Simulation summary

Task: estimate the ωB97X-D3(BJ) result for the reactant complex of the gas-phase protolysis ReF6 + (CH3)3CNH2 → Re((CH3)3CNH)F5 + HF (doublet).
Answer: H–F distance (bond formed in the reaction) 2.13 angstrom and Mayer bond index of the H-F bond that the reaction creates 0.00

Q: What does ωB97X-D3(BJ) give for the encounter complex in the gas-phase protolytic reaction of Nb(CH3O)F4 with CH3OH yielding Nb(CH3O)2F3 and HF (singlet state)?
A: The H–F distance (bond formed in the reaction) is 2.30 angstrom and the Mayer bond index of the H-F bond that the reaction creates is 0.00.

Q: What does ωB97X-D3(BJ) give for the gas-phase protonolysis TS for Pt(OH)F5 + H2O → Pt(OH)2F4 + HF (step 2 of the 2-step triplet mechanism)?
A: The H–F distance (bond formed in the reaction) is 0.95 angstrom and the Mayer bond index of the H-F bond that the reaction creates is 0.87.

Q: What does ωB97X-D3(BJ) give for the gas-phase protonolysis TS for GaClF2 + HCl → GaCl2F + HF (reaction path with 2S+1 = 1)?
A: The d(H–F) of the forming bond is 1.35 angstrom and the Mayer bond order (MBO) of the H–F bond being formed is 0.25.

Task: estimate the ωB97X-D3(BJ) result for the encounter complex in the gas-phase protolytic reaction of GaF3 with HBr yielding GaBrF2 and HF (singlet state).
Answer: H–F distance (bond formed in the reaction) 2.61 angstrom and Mayer bond index of the H-F bond that the reaction creates 0.00